First-principles data

formula; case; functional; remark; result
amorphous HfO2 with 6.7 F per nm²; reaction Ru(tmm)(CO)3 → Ru(tmm)(CO)2* + CO (Ru(tmm)(CO)3 = tricarbonyl(trimethylenemethane)ruthenium), 1.19 nm² cell; optB88-vdW//r2SCAN+rVV10; "not checked against measurements; one patch of a glass that a learned potential made; the slab has a lower form"; "reaction energy to the adsorbed products, relative to the separated reactants 0.53 eV; overall energy change of reaction from isolated reactants to isolated products 0.77 eV; desorption energy E_des of the gas-phase product 0.24 eV"
amorphous Si3N4 surface with 4.3 F atoms and 4.3 NH groups per nm²; (1-ethyl-1,4-cyclohexadiene)(ethylbenzene)ruthenium adsorbed, 1.16 nm² cell; transition-state theory on optB88-vdW//r2SCAN+rVV10; "not checked against measurements; crowded by its periodic images; one patch of a glass that a learned potential made; the slab has a lower form"; "Arrhenius Ea for molecular desorption at 250 °C 1.10 eV; 150 °C rate constant for desorption as the intact molecule, as log10(k/s⁻¹) 5.1; 250 °C rate constant for desorption as the intact molecule, as log10(k/s⁻¹) 7.7; 350 °C rate constant for desorption as the intact molecule, as log10(k/s⁻¹) 9.4; 450 °C rate constant for desorption as the intact molecule, as log10(k/s⁻¹) 10.6"
wurtzite-phase ZnO(0001) hydroxylated to a coverage of 5.6 bridge-bonded OH per nm²; "reaction [C4H9S]* + Ru(EtCp)2 → EtCp* + [C4H9S]Ru(EtCp) (Ru(EtCp)2 = bis(ethylcyclopentadienyl)ruthenium) at a full inhibitor layer of butanethiol (bound by BuSH + OH* → C4H9S* + H2O; 5.5 per nm²), less one molecule per cell,, 1.44 nm² cell"; HSE06-D3(BJ)//r2SCAN+rVV10; "not checked against measurements; from a constrained structure, not a true saddle; the polar slab has an unscreened field"; "transition-state level, with the zero of energy at the separated reactants 5.04 eV; activation energy from the adsorbed state 5.61 eV"
NiSi(010) without adsorbates, in the Pnma convention that takes b as the shortest axis; "reaction MoCl5 → MoCl4* + Cl* at a full inhibitor layer of butanethiol (bound by BuSH → C4H9S* + H*; 4.4 per nm²), 1.13 nm² cell, gas at 10 Pa"; transition-state theory on optB88-vdW//r2SCAN+rVV10; "not checked against measurements; each molecule is taken to wait as the bound ion; the adsorbed precursor is ionized, so this holds only at about one per cell; the slab has a lower form; with estimated vibrations"; log10[k(400 °C)/s⁻¹] for the adsorbed precursor state reacting -0.4
hydroxylated m-ZrO2(-111) with 4.5 nm⁻² bridging OH, after O-H* + MoOCl4 → O-MoOCl3* + HCl; reaction MoOCl3* + H2 → MoHCl3(OH)*, 1.33 nm² cell, gas at 10 Pa; transition-state theory on ωB97M-V//r2SCAN+rVV10; "not checked against measurements; with estimated vibrations"; log10[k(250 °C)/s⁻¹] for the adsorbed precursor state reacting -8.8
bare TiN(100) surface; "reaction MoCl5 → MoCl4* + Cl* at a full inhibitor layer of p-toluidine (bound by toluidine → C7H8N* + ½ H2; 5.6 per nm²), less one molecule per cell,, 1.78 nm² cell, gas at 10 Pa"; transition-state theory on rev-vdW-DF2//r2SCAN+rVV10; "not checked against measurements; each molecule is taken to wait as the bound ion; from a constrained structure, not a true saddle; the adsorbed precursor is ionized, so this holds only at about one per cell; the product can fall back, so it assumes a further step that takes 1 s; the top may be a constrained point on the way into the layer; with estimated vibrations"; "log₁₀ of the net reaction rate per surface site (s⁻¹) at 250 °C, side reactions ignored -20.8; log₁₀ of the net reaction rate per surface site (s⁻¹) at 400 °C, side reactions ignored -19.5; log₁₀ of the net reaction rate per surface site (s⁻¹) at 550 °C, side reactions ignored -18.6"
bare (111) face of copper; "reaction AlEt3 → AlEt2* + Et* (AlEt3 = triethylaluminium) at a full inhibitor layer of aniline (bound by aniline → C6H6N* + ½ H2; 5.4 per nm²), less one molecule per cell,, 1.48 nm² cell, gas at 10 Pa"; transition-state theory on optB88-vdW//r2SCAN+rVV10; "not checked against measurements; from a constrained structure, not a true saddle; with estimated vibrations"; log10[k(250 °C)/s⁻¹] for the adsorbed precursor state reacting -22.1
bare (0001) face of ruthenium; "tricarbonyl(trimethylenemethane)ruthenium adsorbed on a full inhibitor layer of FC6H4NH2 (bound by FC6H4NH2 → C6H5NF* + ½ H2; 2.5 per nm²), 1.57 nm² cell"; r2SCAN+rVV10; -; "d(H_mol···F_inh), shortest 2.42 Å; precursor Ru height relative to the top of the undisturbed layer (highest heavy atom) -0.4 Å; adsorbate net charge from Bader analysis -0.01 e"
bare (110) face of tungsten; "reaction Mo(CO)6 → Mo(CO)6* (between the inhibitors) at a full inhibitor layer of (dimethylamino)dimethyl(octyl)silane (bound by SiMe2(nOct)(NMe2) → SiC11H26N* + CH3*; 1.3 per nm²), 1.48 nm² cell"; rev-vdW-DF2//r2SCAN+rVV10; "not checked against measurements; the inhibitors move aside, over an unknown barrier"; reaction energy to the adsorbed products, relative to the separated reactants -3.18 eV
amorphous WO3 with an OH density of 4.1 nm⁻², as a model of native W oxide; "reaction MoCl5 → MoCl4* + Cl* at a full inhibitor layer of acetic acid (bound by AcOH + OH* → C2H3O2* + H2O; 3.4 per nm²), less one molecule per cell,, 1.46 nm² cell"; r2SCAN+rVV10; "not checked against measurements; one patch of a glass that a learned potential made"; reaction energy to the adsorbed products, relative to the separated reactants -1.28 eV
Cu2O(100) slab with 5.6 bridge-bonded OH per nm² (native Cu oxide model); "reaction O-H* + HfCl4 → O-HfCl3* + HCl at a full inhibitor layer of bis(dimethylamino)dimethylsilane (bound by SiMe2(NMe2)2 + H* → SiC4H12N* + C2H7N; 1.4 per nm²), less one molecule per cell,, 1.43 nm² cell"; optB88-vdW//r2SCAN+rVV10; not checked against measurements; overall energy change of reaction from isolated reactants to isolated products -0.91 eV
amorphous SiO2 with 4.1 OH/nm²; "reaction [C8H17O3P]H* + HfCp(NMe2)3 → [C8H17O3P]Hf(C5H5)(NMe2)2* + HNMe2 (HfCp(NMe2)3 = (cyclopentadienyl)tris(dimethylamido)hafnium) at a full inhibitor layer of octylphosphonic acid (bound by OctPO3H2 + OH* → PC8H18O3* + H2O; 4.1 per nm²), 1.45 nm² cell, gas at 10 Pa"; transition-state theory on HSE06-D3(BJ)//r2SCAN+rVV10; "not checked against measurements; from a constrained structure, not a true saddle; one patch of a glass that a learned potential made; the slab has a lower form; with estimated vibrations"; "Arrhenius parameter Ea for the rate constant from the adsorbed state at 250 °C 5.05 eV; log10[k(250 °C)/s⁻¹] for the adsorbed precursor state reacting -38.4; log10 of the reactive uptake coefficient at 250 °C -52.1"
bare (110) face of molybdenum; "reaction MoCl5 → MoCl4* + Cl* at a full inhibitor layer of 1,3-diisopropylimidazol-2-ylidene (bound by IiPr → C9H15N2* + ½ H2; 2.0 per nm²), 1.54 nm² cell, gas at 10 Pa"; transition-state theory on optB88-vdW//r2SCAN+rVV10; "not checked against measurements; each molecule is taken to wait as the bound ion; from a constrained structure, not a true saddle; the adsorbed precursor is ionized, so this holds only at about one per cell; the reference layer relaxed to a lower form; with estimated vibrations"; "Arrhenius parameter Ea for the rate constant from the adsorbed state at 400 °C 0.35 eV; log10[k(400 °C)/s⁻¹] for the adsorbed precursor state reacting 9.4; log10(r_fwd / s⁻¹) per site at 400 °C, reverse reaction neglected 4.1"
bare Ir(111); "reaction Ru(tmm)(CO)3 → C7H5O3Ru* + H* (by C-H scission; Ru(tmm)(CO)3 = tricarbonyl(trimethylenemethane)ruthenium) at a full inhibitor layer of (dimethylamino)trimethylsilane (bound by SiMe3(NMe2) → SiC5H14N* + ½ H2; 1.9 per nm²), 1.59 nm² cell"; r2SCAN+rVV10; "not checked against measurements; the inhibitors move aside, over an unknown barrier"; reaction energy to the adsorbed products, relative to the separated reactants -1.05 eV
dimerized Si(100)-(2×1) surface saturated with one H atom per dimer atom; reaction Si-H* + Ru(acac)2(CO)2 → Si-Ru(acac)(CO)2* + Hacac (Ru(acac)2(CO)2 = bis(acetylacetonato)dicarbonylruthenium), 2.36 nm² cell; HSE06-D3(BJ)//r2SCAN+rVV10; not checked against measurements; "reaction energy to the adsorbed products, relative to the separated reactants -0.94 eV; overall energy change of reaction from isolated reactants to isolated products -0.99 eV; desorption energy E_des of the gas-phase product -0.05 eV"
bare RuO2(110) surface; "reaction Hf(NMe2)4 → C8H23HfN4* + H* (by C-H scission; Hf(NMe2)4 = tetrakis(dimethylamido)hafnium), 1.18 nm² cell"; optB88-vdW//r2SCAN+rVV10; "not checked against measurements; its electronic state is in doubt; r2SCAN+rVV10's magnetism here may be an artefact"; reaction energy to the adsorbed products, relative to the separated reactants -4.68 eV
θ-TaN(0001), with a full layer of NH in the places of the next N; (dimethylamino)trimethylsilane adsorbed, 0.89 nm² cell; RPBE//r2SCAN+rVV10; "not checked against measurements; a structure isn't fully relaxed; its electronic state is in doubt"; energy change on adsorption of the intact molecule (negative if bound) 0.40 eV
dimerized Ge(100)-(2×1) surface saturated with one H atom per dimer atom; reaction Ge-H* + MoO2Cl2 → Ge-Cl* + MoHO2Cl, 1.28 nm² cell, gas at 10 Pa; transition-state theory on r2SCAN+rVV10; this method missed its lab check on sticking probabilities; "Arrhenius parameter Ea for the rate constant from the adsorbed state at 250 °C 0.87 eV; log10(ν / s⁻¹) of the reaction out of the adsorbed state at 250 °C 12.2; log10[k(250 °C)/s⁻¹] for the adsorbed precursor state reacting 3.8; common logarithm of the rate coefficient for the reverse process (per second) at 250 °C 10.1; log10 of the reactive uptake coefficient at 250 °C -9.1"
wurtzite CoO(0001) with 5.7 bridging OH per nm² (a model of cobalt's native oxide); "reaction [C2H5O]* + Hf(NMe2)4 → NMe2* + [C2H5O]Hf(NMe2)3 (Hf(NMe2)4 = tetrakis(dimethylamido)hafnium) at a full inhibitor layer of ethanol (bound by EtOH + OH* → C2H5O* + H2O; 5.7 per nm²), 1.40 nm² cell, gas at 10 Pa"; transition-state theory on rev-vdW-DF2//r2SCAN+rVV10; "not checked against measurements; an unconfirmed saddle; other bonds change too; this method nearly closes the oxide's gap; with estimated vibrations"; "log₁₀ of the net reaction rate per surface site (s⁻¹) at 150 °C, side reactions ignored -26.0; log₁₀ of the net reaction rate per surface site (s⁻¹) at 250 °C, side reactions ignored -22.0; log₁₀ of the net reaction rate per surface site (s⁻¹) at 350 °C, side reactions ignored -19.3"
4H-SiC(0001) slab with every top-layer silicon atom terminated by one OH group; reaction O-H* + Hf(MeCp)2Me(OMe) → O-Hf(MeCp)2Me* + MeOH (Hf(MeCp)2Me(OMe) = methoxo(methyl)bis(methylcyclopentadienyl)hafnium), 0.98 nm² cell, gas at 10 Pa; transition-state theory on ωB97M-V//r2SCAN+rVV10; "r2SCAN+rVV10 missed its lab check on sticking probabilities; on the hexagonally stacked one of this polytype's two terraces; with estimated vibrations"; "log₁₀ of the net reaction rate per surface site (s⁻¹) at 150 °C, side reactions ignored -13.2; log₁₀ of the net reaction rate per surface site (s⁻¹) at 250 °C, side reactions ignored -11.6; log₁₀ of the net reaction rate per surface site (s⁻¹) at 350 °C, side reactions ignored -10.4; log₁₀ of the net reaction rate per surface site (s⁻¹) at 450 °C, side reactions ignored -9.6"
clean p(2×2)-reconstructed Ge(100) surface with asymmetric dimers compared with amorphous SiO2 bearing 4.1 OH groups per nm²; initial uptake of Si2H6 with no inhibitor, precursor at 10 Pa; transition-state theory on HSE06-D3(BJ)//r2SCAN+rVV10 (no better than guessing on published processes); "r2SCAN+rVV10 missed its lab check on sticking probabilities; first steps on ideal surfaces, not a film's selectivity; one patch of a glass that a learned potential made; the limits are for a further step that takes 1 s or no time; the slab has a lower form; this approach missed its lab check on selectivity; uptake on bare Ge is rough"; "log10(uptake rate on bare Ge / uptake rate on SiO2) at 400 °C (lower bound) 7.4; log10(uptake rate on bare Ge / uptake rate on SiO2) at 500 °C (lower bound) 5.3; log10(uptake rate on bare Ge / uptake rate on SiO2) at 600 °C (lower bound) 4.4; log10 uptake rate ratio (bare Ge/SiO2, 400 °C, upper bound) 8.5; log10 uptake rate ratio (bare Ge/SiO2, 500 °C, upper bound) 7.5; log10 uptake rate ratio (bare Ge/SiO2, 600 °C, upper bound) 6.7"
amorphous MoO3 with 4.1 OH per nm² (a model of molybdenum's native oxide), carrying the product of O-H* + Ru(tmm)(CO)3 → O-Ru(CO)3(tmm·H)*; reaction Ru(CO)3(tmm·H)* + H2 → RuH(CO)3(tmm·H)* + H* (with that H on an atom that held the fragment), 1.46 nm² cell; HSE06-D3(BJ)//r2SCAN+rVV10; "not checked against measurements; its electronic state is in doubt; one patch of a glass that a learned potential made; the path was followed in a higher electronic state"; reaction energy to the adsorbed products, relative to the separated reactants 0.39 eV
amorphous Al2O3 with 7.2 OH per nm²; "reaction SiPh(OMe)3 → SiPh(OMe)2* + OMe* (with one of the surface's OH pulled off it and onto the Si, so that the unit has no bond to the surface; SiPh(OMe)3 = trimethoxy(phenyl)silane), 2.22 nm² cell, gas at 10 Pa"; transition-state theory on HSE06-D3(BJ)//r2SCAN+rVV10; "r2SCAN+rVV10 missed its lab check on sticking probabilities; a higher saddle may lie on the way; a product has no bond to the surface, and might desorb; one patch of a glass that a learned potential made; the product can fall back, so it assumes a further step that takes 1 s; the slab has a lower form; with estimated vibrations"; "log₁₀ of the net reaction rate per surface site (s⁻¹) at 150 °C, side reactions ignored -5.6; log₁₀ of the net reaction rate per surface site (s⁻¹) at 250 °C, side reactions ignored -6.1; log₁₀ of the net reaction rate per surface site (s⁻¹) at 350 °C, side reactions ignored -7.8; log₁₀ of the net reaction rate per surface site (s⁻¹) at 450 °C, side reactions ignored -9.0"